Simulation summary

| formula | symmetry | theory | remark | E_form [eV per atom] | measured |
|---|---|---|---|---|---|
| AlGa2Sr | Pnma | r2SCAN+D3(BJ) | - | -0.5 | - |
| U2O2Cl5 | Cmmm | rMS-RPBEl | - | -2.0 | U2O2Cl5 (phase not stated): formation enthalpy -2197.4 kJ/mol, or -2.5305 eV/atom (single crystal, 298 K) |
| WVO5 | C2/c | r²SCAN | - | -2.4 | - |
| Mn2IrSi | F-43m | r²SCAN | doubtful | -0.3 | - |
| Fe3CuSb4Te4 | Pm | HSE | not the ground state; doubtful | 0.0 | - |
| IrLi4O5 | I4/m | HSE | - | -1.4 | - |
| HgMnCa4O6 | C2/m | LDA | - | -2.7 | - |
| Al3Fe2Si | Fd-3m | r2SCAN-L | - | -0.3 | - |